Compound & Symmetry & Case & Functional & E_sol(Cr_Pd) [eV] & Solution energy of Cr on the Pd site at saturation [eV] & Change in supercell volume on replacing one palladium atom with chromium [Å3] & Cr–vacancy binding energy for Cr on the Pd site [eV] \\
\hline
Pd₂B & Pnnm & Cr as a dilute alloying solute & DFT (r2SCAN) & 0.69 & 1.35 & 1.0 & 0.27 \\